compound & theory & remark & std. dev. of the charge-state transition level ε(+1/-1) over sites [eV] \\
\hline
F on O's site in amorphous InGaZnO4 of low density (5.53 g/cm³) & DFT (r2SCAN) & a learned potential made the glass; not checked against measurements; some of its traps are shallow in r2SCAN, and may ionise in a larger cell & 0.24 \\